Sr3Pd3Ga2Sn (space group Amm2)
functional: r2SCAN+SOC
remark: doubtful: it includes the strain energy of another functional's geometry
formation energy referenced to the P-62m phases of SrPdGa and SrPdSn: 0.781 meV/atom